Compound & System & Functional & Remark & Result \\
\hline
anatase TiO$_{2}$(101) fluorinated to 5.2 terminal and 5.2 bridging F per nm², following replacement of 5.2 O per nm² with 2 F apiece & removal of one surface atom as TiF4(g), 1.16 nm² supercell & r²SCAN+rVV10 & not checked against measurements; a rebuilt layer, which a real surface needn't reach; an upper bound & lowest removal energy found among the sites, with any ligands supplied by the surface 4.13 eV \\
GeO$_{2}$ (amorphous) & reaction Ge-O + NH3 → Ge-NH2 + H-O of one molecule with one Ge-O bond, for cleavage of one 1.75 Å bond selected for a low transition-state energy, where the attacked Ge has 4 O neighbors and the departing O has 2 Ge neighbors, with an Ge–O–Ge angle of 160° & r²SCAN+rVV10 & this method missed its lab check on reaction energies; a learned potential made the glass; the product is barely a minimum & reaction energy ΔE referenced to the isolated molecule and the bare glass, negative if favorable -0.27 eV \\
reaction HfH(Cp)* → Hf(Cp)* + H* on Hf/N-terminated HfN(100) & - & RPBE//rev-vdW-DF2 & this method puts whole depositions too far uphill & reaction energy with each species adsorbed separately 0.42 eV \\
near-interface N vacancy complexed with 2 H atoms at Al$_{2}$O$_{3}$/GaN(0001) & 1.5 Å inside GaN from interface 1, Al$_{2}$O$_{3}$/GaN on the (0001) Ga face & HSE06 & one site in one model; not checked against measurements & passivation energy gain relative to 2 free H atoms (positive = bound), for charge 0 both with and without the added atoms 4.10 eV; passivation energy gain relative to 2 free H atoms (positive = bound), for charge -1 both with and without the added atoms 4.21 eV; passivation energy gain relative to 2 free H atoms (positive = bound), for charge -2 both with and without the added atoms 4.50 eV \\
bare (1$\bar{1}$02) surface of α-Al$_{2}$O$_{3}$ & O atom (in C2H3O2; bonded to C, and to Al of the surface; accepting an H bond from O; one of 2 alike) of reacted acetic acid (split into C2H3O2 (on Al) and H (on O)), surface concentration Γ = 0.82 nm⁻² & PBEsol ΔSCF on r²SCAN+rVV10 geometries & other products may be lower & O 1s binding energy (referenced to the vacuum level of the adsorbate-free surface, calibrated to one measured line) 537.80 eV; binding energy offset of the oxygen 1s photoemission peak from the substrate's own peak 1.68 eV \\
SiO$_{2}$(101) (α-cristobalite) with a trimethylsilyl (TMS) coverage of 2.4 nm⁻², bound through O, and an OH coverage of 2.4 nm⁻² & etch step (*O)Si(CH3)3 + HF(g) + NH3(g) → (*O)SiF(CH3)2 + CH4(g) + NH3(g) (HF replacing CH3, with NH3 as the proton's relay), 1.63 nm² supercell & r²SCAN+rVV10 & not checked against measurements; a proton is already shared or passed in the adsorbed state & coadsorption energy of the two molecules before reaction (negative = bound) -1.56 eV \\
amorphous In-Ga-O with In:Ga = 1:1 & Ga atom (bonded to 4 O; 3.47 Å from the defect) at an O vacancy (charge 0; the missing O was bonded to 1 In and 2 Ga; nearest metals In at 1.3 Å, Ga at 1.6 Å, In at 3.5 Å, Ga at 3.5 Å and Ga at 3.5 Å) & r2SCAN & not checked against measurements; a learned potential made the glass; includes a lasting rearrangement of the glass; with the core hole its sign may differ & Ga 1s binding energy shift in the initial-state approximation, relative to the Ga mean in the pristine film 0.14 eV; initial-state Ga 1s core-level binding energy shift relative to the same atom in the defect-free structure 0.06 eV \\
amorphous In-Ga-O with In:Ga = 3:1 & In atom (bonded to 6 O at 2.08 to 2.44 Å), pristine structure from quench run 8 & HSE06 on r²SCAN geometries & such values missed their lab check, which had only other elements; a learned potential made the glass & ¹¹⁵In quadrupolar coupling constant C_Q 183 MHz \\
oxygen-vacancy–sulfur complex near the interface of an amorphous HfO$_{2}$ film on amorphous SiO$_{2}$ & 1.2 Å into the a-HfO$_{2}$ from interface 1 & HSE06 & one site in one model; the defect moves or rebonds away from this site & total spin magnetic moment (q = +5) 1 μ_B; nearest-neighbor distance of the S atom, to O, charge state +5 1.500 Å; intrinsic atomic orbital (IAO) partial charge of S in charge state +5 1.32 e; Hirshfeld spin moment of the S atom carrying the most spin, charge state +5 0.51 μ_B \\
polar Pca2₁ phase of Hf$_{0.5}$Zr$_{0.5}$O$_{2}$ with 6.25 cat.% Pr and compensating vacancies on 1.56% of O sites & zero external stress, one special quasi-random Hf$_{15}$Zr$_{15}$Pr$_{2}$O$_{63}$ cell, domain-wall-free switching with interchange of the spacer and polar layers & r²SCAN+rVV10 & not checked against measurements; the saddle didn't fully converge; the band's highest image may be no saddle; another path to the same state is lower & energy barrier to polarisation reversal, ΔE$_{b}$ 92.2 meV per formula unit \\
the gas-phase abstraction Sc(Me-amd)Cp2 + OH → Sc(CH3NC(CH2)NCH3)Cp2 + H2O & Me-amd: N,N'-dimethylacetamidinate & ωB97X-D3(BJ) & - & charge on Sc in the first product from Hirshfeld population analysis 0.42 e; newly formed O–H bond distance in product 2 0.96 Å; Mayer bond index for the O-H bond formed in the second product 1.00; Hirshfeld charge at the O center of the second product -0.33 e \\
amorphous In-Ga-Zn oxide (In:Ga:Zn = 1:1:2) & O atom (bonded to 1 In and 2 Ga; 2.67 Å from the defect) at an O vacancy with one H 3.1 Å away (charge -1; as H on metal; the missing O was bonded to 2 Ga and 1 Zn; the metals nearest to the vacant site are In at 1.8 Å, Zn at 2.1 Å, Ga at 2.7 Å, In at 3.0 Å and Ga at 3.1 Å) & r2SCAN & such values missed their lab check; a learned potential made the glass; it may ionize in a larger cell; metals trap two of the electrons, and in HSE06 such forms are almost never as stable as charge +1 & C_Q (e²qQ/h) of ¹⁷O 5.83 MHz; EFG asymmetry parameter η 0.37 \\